Simulation summary

Compound & Case & Functional & Remark & log10 of the site-normalized backward rate constant in s⁻¹ at unit coverages, 300 °C \\
\hline
the reaction N2* → 2 N* on Mo(110) precovered with 10.7 O per nm² & 1.12 nm² cell & harmonic transition-state theory on optB88-vdW//rev-vdW-DF2 & the same calculation in rev-vdW-DF2 missed its lab check on clean surfaces' barriers; the layer rearranges into a higher form than its reference, and a lower one may exist; the layer has a lower arrangement that the search missed; the barrier may be far too high, as the path may not begin at the reactant's lowest pose & -18.2 \\